Simulation summary

According to PBEsol, Al<sub>3</sub>As<sub>2</sub>Sb (I-4m2) has a hole mass (harmonic mean over directions) of 0.208 m_e, a shear modulus (Hill average) of 34.95 GPa, a Young's modulus (Hill average) of 88.91 GPa, an elastic constant C11 of 119.1 GPa and an elastic constant C12 of 27.56 GPa. According to AK13, K4Na2Li2Te3Se (Fmm2) (remark: doubtful) has a hole mass (harmonic mean over directions) of 1.705 m_e. At the r2SCAN level, ZnAg<sub>2</sub>SiSe<sub>3</sub>S (Pmn2<sub>1</sub>) (remark: doubtful) shows a hole mass (harmonic mean over directions) of 0.739 m_e. At the r2SCAN level, ZnCaSi<sub>2</sub>N<sub>4</sub> (I-4) shows a hole mass (harmonic mean over directions) of 2.885 m_e. In experiments on Ga0.5In0.5Sb (alloy, F-43m), the hole mass is 0.28 m_e (polycrystal, 1.8e+19 carriers per cm³, 300 K, p-type, infrared reflectivity). According to HISS, GaInSb<sub>2</sub> (Cm) has a hole mass (harmonic mean over directions) of 0.109 m_e. At the r2SCAN level, AgLaF4 (P4/mmm) (remark: doubtful) shows a hole mass (harmonic mean over directions) of 7.111 m_e. At the WC level, LaNaTe<sub>2</sub> (R-3m) shows a hole mass (harmonic mean over directions) of 0.839 m_e. According to r2SCAN, SnGa<sub>2</sub>Te (I-42d) (remark: doubtful: the gap is so narrow that the bands may be inverted) has a hole mass (harmonic mean over directions) of 0.057 m_e. At the r2SCAN level, NbKS<sub>3</sub> (Amm2) (remark: doubtful: it relaxed to a cell whose proportions differ from the given one's by over 8%) shows a hole mass (harmonic mean over directions) of 0.649 m_e. At the r2SCAN level, HfSnS4 (C2/c) shows a hole mass (harmonic mean over directions) of 0.801 m_e. At the LDA level, ZnRbP (P6<sub>3</sub>/mmc) shows a hole mass (harmonic mean over directions) of 0.183 m_e, a shear modulus (Hill average) of 30.38 GPa, a Young's modulus (Hill average) of 74.40 GPa, an elastic constant C11 of 122.6 GPa and an elastic constant C12 of 35.76 GPa. According to r2SCAN, CdNaPS<sub>4</sub> (I-4) has a hole mass (harmonic mean over directions) of 1.704 m_e.